When RbCu(SeO₄)₂ in C2/m is calculated with r²SCAN, the mean atomic volume is 15.4 A^3/atom. When Fe₃Co₃Si₂ in Pmmm is calculated with r²SCAN, the DOS at EF is 0.26 per eV per atom. We ran r²SCAN+rVV10 on RuSe₂Br₆ in C2/m and found that its occupation n_4d per Ru atom is 7.1, its DOS-weighted average of E − E_VBM over occupied Ru 4d states is -1.70 eV, its occupation n_4p per Se atom is 3.7, its occupation n_4p per Br atom is 5.2 and its DOS-weighted average of E − E_VBM over occupied Br 4p states is -2.84 eV. When TiAuZn6 in P4/mmm is calculated with r²SCAN, the G-modulus is 47.3 GPa, the Young's modulus of elasticity is 125 GPa, the Poisson's ratio is 0.32, the ρ is 9.01 g/cc, the bulk modulus is 115 GPa and the A^U is 0.94. When MgGa in C2/m is calculated with r²SCAN, the Ga 4s partial density of states at the Fermi level per eV per Ga atom is 0.094 and the Ga 4p partial density of states at the Fermi level per eV per Ga atom is 0.42. We ran HSE06 on GdYAg₂O₄ in P3̄m1 and found that its calculated bandgap is 3.85 eV. When Mg₅RhAu₂ in Pbam is calculated with r²SCAN, the interband contribution to ε2 at 3 eV is 9.6 and the interband contribution to ε2 at 5 eV is 3.4. When Y₂Cu₄Zn₅ in Immm is calculated with r²SCAN, the average Bader volume of Y is 15.7 Å^3, the average Bader volume of Cu is 15.9 Å^3 and the average Bader volume of Zn is 16.9 Å^3. When Ag₃WBr₂Cl₆ in C2/m is calculated with HSE06, the max. abs. magnetic moment per W atom (within atomic spheres) is 0.67 Bohr magnetons. We ran r²SCAN on NdNiSi₂ in Cmcm and found that its unscreened plasma energy of the conduction electrons is 4.65 eV, its lowest unscreened intraband plasma energy over electric-field directions is 3.64 eV, its energy of the lowest-lying plasmon is 16.18 eV, its total solar absorptance of an opaque surface is 46 %, its luminous transmittance of a 10 nm thick film is 27 % and its bandwidth of hyperbolic dispersion is 0.00 eV. We ran r²SCAN + SOC on TlAgTe₃ in C2/c and found that its SOC-induced valence-band spin splitting is 0.00 meV, its valence-band spin-splitting constant is 0.00 eV Å, its conduction-band spin splitting Δc is 0.00 meV and its conduction-band spin-splitting coefficient α is 0.00 eV Å. When La3Ni4In7 in C2/m is calculated with r²SCAN, the DOS at EF is 0.57 per eV per atom. When Co₂Al₃Si in Fd3̄m is calculated with r²SCAN, the lightness (L*) is 75, the CIE a* is 0.00, the yellowness (b*) is 7 and the chroma in the CIE L*a*b* colour space is 7. We ran r²SCAN on RhIn₂Sn in Cmcm and found that its unscreened plasma energy of the conduction electrons is 4.44 eV, its lowest unscreened intraband plasma energy over electric-field directions is 4.10 eV, its energy of the lowest-lying plasmon is 13.24 eV, its localized surface plasmon resonance quality factor −ε1/ε2 at 633 nm is 0.10, its total solar absorptance of an opaque surface is 37 % and its luminous transmittance of a 10 nm thick film is 17 %. We ran HSE06 on Cs₂Rb₂HgSb₂ in R3̄m and found that its calculated bandgap is 1.35 eV. When YAsS in I4/mmm is calculated with r²SCAN, the mean atomic volume is 20.8 A^3/atom.